Ce₃Pm₄SmN₈ [R3̄m] by r2SCAN meta-GGA => nearest-neighbour Ce–N distance 2.51 Å, nearest-neighbour Sm–N distance 2.53 Å, nearest-neighbour Pm–N distance 2.55 Å